Within r²SCAN, AlInMg<sub>3</sub> [#62] is found to have a mean atomic volume of 21.0 Å³/atom.
Within r²SCAN, AgP3O9 [C2221] is found to have an electric field gradient V<sub>zz</sub> at Ag of 1.03 ×10²¹ V/m² and an Ag quadrupolar asymmetry parameter η<sub>Q</sub> of 0.19.
Within r²SCAN, MgFe3Ru3P4 [P-6m2] is found to have a mean atomic volume of 13.0 Å³/atom.
NaSrBiSe3 [P21/m] was studied in r2SCAN+rVV10 shifted to the HSE06 gap, where its computed absorption threshold measured from the band-gap energy equals 0.23 eV, its photon energy at which the direct absorption coefficient reaches 10 μm⁻¹ equals 2.94 eV, its direct optical absorption coefficient α at λ = 589 nm equals 0.00 per μm and its theoretical maximum power conversion efficiency of a 0.5 μm thick solar cell from direct absorption equals 12.6 %.